Simulation summary

formula	system	method	remark	O 1s core-level shift (CLS) from the mean O binding energy in the pristine film [eV]
reduced-density amorphous InGaZnO₄ (ρ = 4.75 g cm⁻³)	O atom (neighbours Zn at 1.94 Å (which has 4 O), In at 2.05 Å (4 O), In at 2.14 Å (5 O); 2.69 Å from the defect) at an O vacancy holding one H (charge +1; as H on metal; the missing O was bonded to 3 In; nearest metals In at 2.0 Å, In at 2.2 Å, In at 2.3 Å, Ga at 3.2 Å and Zn at 3.6 Å)	r²SCAN ΔSCF	not checked against measurements; a learned potential made the glass; without the cell's charged background, about 0.2 eV higher per unit of positive charge	-0.07